Crystal, Theory, Result
oxygen chemisorbed on a one-atom-thick ruthenium overlayer on copper on the (111) face of silver at -4.5 percent strain, PET-MAD (a learned potential), E_ad of O at 1/4 ML coverage -4.44 eV; oxygen adsorption energy for the coverage step from 1/4 to 1/2 ML -3.97 eV; differential adsorption energy of oxygen on going from 1/2 to 1 monolayer -3.06 eV; perpendicular O–substrate stretch at θ = 1/4 ML 492 cm-1
atomic oxygen on the Os monolayer supported on Ir/Ag(111), the mean of r²SCAN and BEEF-vdW, E_ad of O at 1/4 ML coverage -3.38 eV; oxygen adsorption energy for the coverage step from 1/4 to 1/2 ML -2.45 eV; differential adsorption energy of oxygen on going from 1/2 to 1 monolayer -1.92 eV; Δφ(θ = 1/4 ML) 0.06 eV; perpendicular O–substrate stretch at θ = 1/4 ML 436 cm-1; swap energy of the two topmost layers of the oxygen-covered surface 0.46 eV per atom
chemisorbed oxygen on Al(111) with +0.5% lattice strain, BEEF-vdW (VASP), E_ad of O at 1/4 ML coverage -4.14 eV; oxygen adsorption energy for the coverage step from 1/4 to 1/2 ML -4.61 eV; differential adsorption energy of oxygen on going from 1/2 to 1 monolayer -4.94 eV; Δφ(θ = 1/4 ML) 0.36 eV; perpendicular O–substrate stretch at θ = 1/4 ML 380 cm-1
O on Ni(111), BEEF-vdW (Quantum ESPRESSO), E_ad of O at 1/4 ML coverage -2.23 eV; oxygen adsorption energy for the coverage step from 1/4 to 1/2 ML -1.20 eV; Δφ(θ = 1/4 ML) 0.81 eV; perpendicular O–substrate stretch at θ = 1/4 ML 485 cm-1
O* on +3%-strained Ru_ML/Pd/Ru(0001), PET-MAD (a learned potential), E_ad of O at 1/4 ML coverage -4.28 eV; oxygen adsorption energy for the coverage step from 1/4 to 1/2 ML -3.73 eV; differential adsorption energy of oxygen on going from 1/2 to 1 monolayer -2.86 eV; perpendicular O–substrate stretch at θ = 1/4 ML 487 cm-1
O* on -2.5%-strained Rh_ML/Ir/Rh(111), HSE06 (our DFT code), E_ad of O at 1/4 ML coverage -1.83 eV; oxygen adsorption energy for the coverage step from 1/4 to 1/2 ML -1.22 eV; differential adsorption energy of oxygen on going from 1/2 to 1 monolayer -0.0226 eV; Δφ(θ = 1/4 ML) 1.14 eV
O/Cd(1 ML)/Ir(111) (ε = +7%), BEEF-vdW (Quantum ESPRESSO), E_ad of O at 1/4 ML coverage -0.868 eV; oxygen adsorption energy for the coverage step from 1/4 to 1/2 ML -0.326 eV; differential adsorption energy of oxygen on going from 1/2 to 1 monolayer 1.21 eV; Δφ(θ = 1/4 ML) 1.3 eV; perpendicular O–substrate stretch at θ = 1/4 ML 389 cm-1
O/Ti(1 ML)/V(110) (ε = +4%), PET-MAD (a learned potential), E_ad of O at 1/4 ML coverage -6.83 eV; oxygen adsorption energy for the coverage step from 1/4 to 1/2 ML -6.46 eV; differential adsorption energy of oxygen on going from 1/2 to 1 monolayer -5.76 eV; perpendicular O–substrate stretch at θ = 1/4 ML 514 cm-1
oxygen on a monolayer of Be on Ni on Be(0001) at +4.1% strain, PET-MAD (a learned potential), E_ad of O at 1/4 ML coverage -5.34 eV; oxygen adsorption energy for the coverage step from 1/4 to 1/2 ML -5.47 eV; differential adsorption energy of oxygen on going from 1/2 to 1 monolayer -4.34 eV; perpendicular O–substrate stretch at θ = 1/4 ML 481 cm-1
O* on the Au(111)-supported Ti monolayer, PET-MAD (a learned potential), E_ad of O at 1/4 ML coverage -6.93 eV; oxygen adsorption energy for the coverage step from 1/4 to 1/2 ML -6.90 eV; differential adsorption energy of oxygen on going from 1/2 to 1 monolayer -6.13 eV; perpendicular O–substrate stretch at θ = 1/4 ML 446 cm-1
oxygen chemisorbed on a one-atom-thick titanium overlayer on iridium on the (111) face of platinum at +0.6 percent strain, "r²SCAN (VASP, four layers)", E_ad of O at 1/4 ML coverage -6.98 eV; Δφ(θ = 1/4 ML) 0.15 eV
O* on the Pt(111)-supported Fe monolayer, BEEF-vdW (Quantum ESPRESSO), E_ad of O at 1/4 ML coverage -3.62 eV; oxygen adsorption energy for the coverage step from 1/4 to 1/2 ML -2.79 eV; differential adsorption energy of oxygen on going from 1/2 to 1 monolayer -1.65 eV; Δφ(θ = 1/4 ML) 0.51 eV; perpendicular O–substrate stretch at θ = 1/4 ML 404 cm-1
chemisorbed oxygen on Sc(0001) with -2% lattice strain, the mean of r²SCAN and BEEF-vdW, E_ad of O at 1/4 ML coverage -6.39 eV; oxygen adsorption energy for the coverage step from 1/4 to 1/2 ML -6.39 eV; differential adsorption energy of oxygen on going from 1/2 to 1 monolayer -6.41 eV; Δφ(θ = 1/4 ML) 0.04 eV; perpendicular O–substrate stretch at θ = 1/4 ML 312 cm-1; swap energy of the two topmost layers of the oxygen-covered surface 0.00 eV per atom
oxygen on Pd(111) at +5% strain, "PET-MAD (a learned potential, free layers: 1, layers: 3)", E_ad of O at 1/4 ML coverage -2.55 eV; oxygen adsorption energy for the coverage step from 1/4 to 1/2 ML -2.02 eV; differential adsorption energy of oxygen on going from 1/2 to 1 monolayer -0.868 eV; perpendicular O–substrate stretch at θ = 1/4 ML 393 cm-1
O* on +3.3%-strained Pt_ML/Au/Pt(111), the mean of r²SCAN and BEEF-vdW, E_ad of O at 1/4 ML coverage -1.36 eV; oxygen adsorption energy for the coverage step from 1/4 to 1/2 ML -0.792 eV; differential adsorption energy of oxygen on going from 1/2 to 1 monolayer 0.476 eV; Δφ(θ = 1/4 ML) -0.07 eV; perpendicular O–substrate stretch at θ = 1/4 ML 411 cm-1; swap energy of the two topmost layers of the oxygen-covered surface 0.41 eV per atom
chemisorbed oxygen on W(110) with +1% lattice strain, r²SCAN (VASP), E_ad of O at 1/4 ML coverage -4.37 eV; Δφ(θ = 1/4 ML) -0.031 eV